{"formula": "K2MnBr2F2", "sg": "#139", "xc": "r2SCAN+U", "electrons per atom (filled shells, F 2p)": 5.8, "band centre from the valence band top (filled shells, F 2p) [eV]": -3.74}
{"formula": "Na2SnSiO4(CO3)", "sg": "#11", "xc": "r²SCAN", "electrons per atom (filled shells, Sn 5s)": 0.6, "band centre from the valence band top (filled shells, Sn 5s) [eV]": -7.01, "electrons per atom (filled shells, Sn 5p)": 0.9, "band centre from the valence band top (filled shells, Sn 5p) [eV]": -4.43, "electrons per atom (filled shells, Si 3p)": 0.9, "band centre from the valence band top (filled shells, Si 3p) [eV]": -3.83}
{"formula": "AuTc(PO4)2", "sg": "#2", "xc": "r²SCAN", "electrons per atom (filled shells, O 2p)": 5.0, "band centre from the valence band top (filled shells, O 2p) [eV]": -4.44}
{"formula": "Tl3Pu3HfTe8", "sg": "#166", "xc": "r2SCAN+rVV10", "electrons per atom (filled shells, Hf 5d)": 2.7, "electrons per atom (filled shells, Te 5s)": 1.6, "band centre from the valence band top (filled shells, Te 5s) [eV]": -10.60, "electrons per atom (filled shells, Te 5p)": 4.4, "band centre from the valence band top (filled shells, Te 5p) [eV]": -2.12}
{"formula": "BaLa2TiO5", "sg": "Immm", "xc": "r2SCAN+U", "electrons per atom (filled shells, Ti 3d)": 2.1, "band centre from the Fermi level (filled shells, Ti 3d) [eV]": -4.19, "electrons per atom (filled shells, O 2p)": 4.9, "band centre from the Fermi level (filled shells, O 2p) [eV]": -5.16}
{"formula": "Ti3Ni2In3", "sg": "#189", "xc": "r²SCAN", "electrons per atom (filled shells, In 5p)": 2.5, "band centre from the Fermi level (filled shells, In 5p) [eV]": -3.18}
{"formula": "Sn3GeSe4", "sg": "P2/c", "xc": "r2SCAN+rVV10", "electrons per atom (filled shells, Se 4p)": 4.5, "band centre from the Fermi level (filled shells, Se 4p) [eV]": -3.69}
{"formula": "Bi3TiNbO9", "sg": "#107", "xc": "r²SCAN", "electrons per atom (filled shells, Bi 6s)": 1.8, "band centre from the valence band top (filled shells, Bi 6s) [eV]": -8.90, "electrons per atom (filled shells, Bi 6p)": 1.3, "band centre from the valence band top (filled shells, Bi 6p) [eV]": -3.93, "electrons per atom (filled shells, Ti 3d)": 2.0, "band centre from the valence band top (filled shells, Ti 3d) [eV]": -3.56}